Computed values

Q: What does r2SCAN give for O1 Ti6 [P-31c]?
A: The interband ε2 (0.5 eV) is 54, the interband ε2 (0.75 eV) is 38, the interband ε2 (1 eV) is 40, the interband ε2 (1.25 eV) is 36, the interband ε2 (1.5 eV) is 30 and the interband ε2 (2 eV) is 26.

Task: estimate the r2SCAN+rVV10 result for As1 F10 Nb1 [P-1].
Answer: quadrupole coupling size (As) 49.2 MHz and highest NQR line (As) 26.4 MHz

Q: What does r2SCAN give for TiTaPt2 [Cmmm]?
A: The mean Bader charge (Ti) is 1.37 e, the mean Bader charge (Ta) is 1.18 e and the mean Bader charge (Pt) is -1.28 e.

Q: What does r2SCAN give for Ba2Pd6AuB [R-3m]?
A: The plasma frequency is 2.68 eV, the rms Fermi velocity is 5.21 ×10⁵ m/s, the resistivity times mean free path is 37.6 ×10⁻¹⁶ Ω m², the lowest plasma frequency is 2.64 eV, the highest plasma frequency is 2.78 eV and the resistivity times mean free path along best axis is 33.0 ×10⁻¹⁶ Ω m².

Task: estimate the r2SCAN result for Mg4 Y5 Zr1 [P4/mmm].
Answer: calculated band gap 0.00 eV

Task: estimate the r2SCAN result for Fe1 Ti6 Zn1 [I4/mmm].
Answer: volume 15.8 Å³/atom

Task: estimate the r2SCAN result for Ba2Mg12Al7 [P-3].
Answer: states at the Fermi level per eV per atom of its element (Ba 5d) 0.57 and states at the Fermi level per eV per atom of its element (Al 3p) 0.92

Task: estimate the r2SCAN result for Au4 Mg1 Sc1 [C2/m].
Answer: resistivity times mean free path along worst axis 14.1 ×10⁻¹⁶ Ω m²

Q: What does r2SCAN give for CaCu6As4 [I4/mmm]?
A: The field gradient Vzz (Ca) is -0.02 ×10²¹ V/m².

Q: What does r2SCAN give for Nb1 Ni2 Pt6 [C2/m]?
A: The mean Bader basin volume (Nb) is 11.2 Å³, the mean Bader basin volume (Ni) is 10.6 Å³ and the mean Bader basin volume (Pt) is 16.4 Å³.

Task: estimate the r2SCAN result for Ga2 Mg8 Si1 [C2/m].
Answer: electrons per atom (filled shells, Ga 4s) 1.6, band centre from the Fermi level (filled shells, Ga 4s) -6.79 eV, electrons per atom (filled shells, Ga 4p) 4.0, band centre from the Fermi level (filled shells, Ga 4p) -2.68 eV, electrons per atom (filled shells, Si 3p) 4.3 and band centre from the Fermi level (filled shells, Si 3p) -3.05 eV

Task: estimate the r2SCAN+rVV10 shifted to the HSE06 gap result for NaYGeCl6 [P-31c].
Answer: onset of direct absorption at 1 per μm 5.27 eV, calculated onset above band gap 0.07 eV, onset of direct absorption at 10 per μm 5.27 eV, direct absorption at 589 nm 0.00 per μm and efficiency of an ideal solar cell 0.5 μm thick by direct absorption 0.0 %